Calculated properties

Crystal, Symmetry, Case, Functional, Remark, Result
GaSF, "R3m, #160", "nanosheet, 1 ML", HSE06+D3(BJ), doubtful, IP 7.77 eV
Al7GaAs4Sb4, "R3m, #160", "S-for-Sb substitution (S_Sb) (site 2 of 4), substitution level 1/12", r2SCAN, -, cell length a 4.178 Å; lattice parameter c 81.74 Å; average nearest-neighbor distance at the 4-coordinate dopant site 2.474 Å; lattice volume change on a per-atom basis -1.076 %
Mg2Cd3SeTe4, R3m, -, HSE06, -, calculated VBM–CBM gap 1.49 eV
Pt4Ti4GeSi3, "R3m, #160", "neutral vacant Ti site (Va_Ti) (site 1 of 4), cell size N_atoms = 36", r2SCAN+rVV10, doubtful, total spin moment ms of the cell 2 μ_B
AuNaC2, "P4/mmm, #123", -, LDA, -, atomic volume 16.8 Å³/atom
SnAg3Se4, "I-42m, #121", "Cd-for-Ag substitution (Cd_Ag) (site 2 of 2), substitution level 1/12", r2SCAN, -, electronic DOS in a window of about ±0.4 eV centered on the Fermi energy 0.474 states/eV per atom
Bi2PdRuHf2, "I-42d, #122", "(010)-oriented surface, 4.5 Å thick", HSE06, -, E_vac − E_CBM 3.60 eV
Ni6PtCo2Fe3, "Pm, #6", -, MACE-MPA-0 (machine-learned potential), -, modulus of rigidity (Hill average) 85.82 GPa; Young's modulus (Voigt–Reuss–Hill average) 224.1 GPa; max. Γ phonon freq. (computed cell) 248.5 cm⁻¹; alloy formation enthalpy from the Pm parent compounds FePtNi2 and FeCoNi2 1.935 meV atom⁻¹; VRH Poisson's ratio 0.305; vL (polycrystal) 5.570 km/s
HgBa2PSb, "P-1, #2", "neutral O at an interstitial site (O_i), cell size N_atoms = 30", HSE06, -, calculated largest spacing between adjacent energy levels near the Fermi level 0.801 eV; calculated energy gap between occupied and unoccupied states 0.801 eV
Cu5Pt4, "I4/mmm, #139", "(100)-oriented surface, 11.8 Å thick", r2SCAN, -, calculated VBM–CBM gap 0.00 eV
CuLa3O6, -, "(110)-oriented slab, roughly 10 angstroms thick, using the ordered phase's crystallographic axes, outermost oxygen atoms replaced by sulfur", HSE06, -, calculated smallest direct gap 1.540 eV
Fe4HfGe2, "P42/mnm, #136", "neutral vacant Ge site (Va_Ge), cell size N_atoms = 28", r2SCAN, -, electronic DOS in a window of about ±0.4 eV centered on the Fermi energy 0.646 states/eV per atom; spin polarisation near the Fermi level -34.37 %; total spin moment ms of the cell 39.04 μ_B; largest local magnetic moment (spin contribution) 2.847 μ_B